Calculated properties

We ran r2SCAN with HSE06 band edges on the As interstitial (As_i) in GaAl3P4 (P-43m) (alloy with ordered site occupancies) (remark: a charge may not be stable; a lower state may be missing; the guest may have taken a host atom's site; an unsure finite-size correction) and found that its transition level (4+/+) above E_v is 0.11 eV and its transition level (4+/+) below E_c is 2.20 eV.
When the band of the bend of OH bonded to Hf and In (the higher in wavenumber of 2 such; one mode per cell) at the reacting site before the step O-HfCl3* + H2O → O-HfCl2(OH)* + HCl (earlier: HfCl4 binds at O-H and loses Cl as HCl) on amorphous InGaZnO4 with a surface OH density of 6.9 nm⁻² (1.2 nm² supercell) is calculated with rev-vdW-DF2 (remark: not checked against measurements; one small patch, and a learned potential made the glass; other bonds also changed, which the equation doesn't show), the out-of-plane IR intensity per cell is 15 km/mol.
When an O atom (bonded to 2 In and 2 Zn; 3.67 Å from the defect) at interstitial H (charge -1; as H on metal; nearest metals Zn at 1.6 Å, Zn at 1.7 Å, Zn at 2.7 Å, In at 2.9 Å and Zn at 3.2 Å) in a-InZnO (In:Zn = 1:3) is calculated with HSE06 on r2SCAN geometries (remark: such values missed their lab check; a learned potential made the glass; usually not the lowest form at this charge; includes a lasting rearrangement of the glass), the nuclear quadrupole coupling constant C_Q of ¹⁷O is 1.70 MHz.
When a Se–N defect pair (Se_As–N_As) in ZB GaAs (charge +1, atom: N with 4 Ga at 2.03 to 2.09 Å, part of the defect) is calculated with PBEsol ΔSCF on r2SCAN geometries (remark: such values missed their lab check; one k-point can split like atoms by about 0.3 eV; less sure, as charge may have moved towards the hole), the N 1s core-level shift with respect to N_As in the 0 charge state is 0.27 eV.
We ran r2SCAN+rVV10 on a Ge dangling bond back-bonded to three Ge atoms near the Al2O3/Ge(001) interface (0.6 Å into the Ge from interface 2, the lower (001) face of Ge against Al2O3, total charge 0, reaction: Ge• + H2 → Ge-H + H) (remark: one path at one site in one model; an end point may not be fully relaxed; not checked against measurements) and found that its ΔE_rxn (separated reactants → separated products) is 1.63 eV.
We ran r2SCAN with semicore states on a Ga atom (bonded to 4 O at 1.79 to 1.89 Å) (the higher in coupling of 2 such) in amorphous Ga-Zn oxide (Ga:Zn = 2:1) (defect-free, quenched sample 3) (remark: such values missed their lab check; a learned potential made the glass) and found that its ⁷¹Ga quadrupolar coupling constant C_Q is -13.9 MHz.
When the elementary step MoCl4* → MoCl3* + Cl* on O-covered Mo(321) with 10.8 preadsorbed O atoms per nm² (1.11 nm² surface supercell) is calculated with harmonic transition-state theory on r2SCAN+rVV10//rev-vdW-DF2 (remark: the same calculation in rev-vdW-DF2 missed its lab check on clean surfaces' barriers; the layer rearranges into a higher form than its reference, and a lower one may exist; may be too fast, as any rise to the separated fragments isn't counted), the base-10 logarithm of the reaction probability per incident gas molecule at 300 °C, if not blocked by the layer is 0.0.
When Al(CH3CH(CH2)CH3)Cl* → AlCl* + CH3CH(CH2)CH3* on the Al-terminated Ni2Al3(10-11) surface is calculated with RPBE//rev-vdW-DF2 (remark: the barrier may be too low, as DFT didn't follow the whole path), the activation energy from the adsorbed reactant is 0.51 eV.
We ran rev-vdW-DF2 on chd adsorbed on Rh(111) precovered with 1.9 (MeCp) per nm² (1.57 nm² cell, chd: 1,3-cyclohexadiene) (remark: this method missed its lab check on clean surfaces) and found that its chemisorption or physisorption energy (negative if bound) is -2.15 eV.
When the etch step Br2(g) → Br (on a further Ge) + Br (on a further Ge), with the surface's Ge-Ge and Ge-Ge parted, and Ge-H formed (the first reaction of Br2 near the Ge-Ge back bond of (*Ge)GeBr3) on H/Ge(111) at a coverage of one H on every top-layer Ge atom (1.25 nm² supercell) is calculated with RPBE//r2SCAN+rVV10 (remark: not checked against measurements), the adsorption energy ΔE_ads of the unreacted species (more negative = more strongly bound) is 0.25 eV and the product energy relative to the separated reactants is 0.29 eV.
When the band of the umbrella of CH3 bonded to N (one mode per cell) at the reacting site after the step NMe2* → MeN=CH2* + H* (earlier: NMe2 is adsorbed alone) on bare ruthenium (0001) substrate (1.0 nm² supercell) is calculated with GGA-PBEsol (remark: such values missed their lab check in r2SCAN+rVV10; the product may have lower forms), the harmonic vibrational frequency is 1353 cm⁻¹.
We ran r²SCAN on V_As near the interface of coherently strained In0.5Al0.5As on In0.5Ga0.5As(001) (6.6 Å into In0.5Ga0.5As from interface 1, local environment 2 Ga + 2 In) (remark: one site in one model; one charge is only metastable; the same calculation in HSE06 missed its lab check) and found that its +3/+1 CTL relative to the In0.5Ga0.5As VBM is -0.52 eV and its +1/0 CTL relative to the In0.5Ga0.5As VBM is 0.51 eV.